- lanthanum cobalt manganite (R-3): SevenNet-0 (machine-learned potential) Hill shear modulus 45.34 GPa, polycrystalline Young's modulus (Hill) 121.2 GPa, elastic modulus C11 196.9 GPa, elastic modulus C12 107.5 GPa, elastic modulus C13 79.11 GPa, elastic modulus C33 193.4 GPa